Computed values

Task: estimate the r²SCAN+rVV10//rev-vdW-DF2 result for MoI adsorbed on Mo(110) precovered with 10.7 N per nm² (1.12 nm² cell) (remark: the same calculation in rev-vdW-DF2 missed its lab check on clean surfaces; the layer rearranges into a lower form than its reference).
Answer: ΔEf (vs. Mo(s), HI(g), H2(g)) -2.34 eV